Calculated properties

1. Al3GaNb2Zr3 [Cmcm, No. 63]: r²SCAN net spin moment 0.00 μ_B/atom